DFT results

We ran r2SCAN on interstitial S in Ta5Ge3 in I4/mcm and found that its volume that one added S atom takes up is 19.1 Å³ and its change of the cell's net moment with one S atom added is 0.00 μB. We ran r2SCAN on S at an interstitial site in scheelite-type yttrium orthovanadate and found that its volume that one added S atom takes up is 20.7 Å³ and its change of the cell's net moment with one S atom added is 2 μB. We ran r2SCAN on S at an interstitial site in C49 hafnium disilicide in Cmcm (remark: with one Si atom pushed out of its site) and found that its volume that one added S atom takes up is 17.3 Å³. When S at an interstitial site in Hf1 N1 Ta2 in P4/nmm is calculated with r2SCAN (remark: with one N atom pushed out of its site), the volume that one added S atom takes up is 13.5 Å³.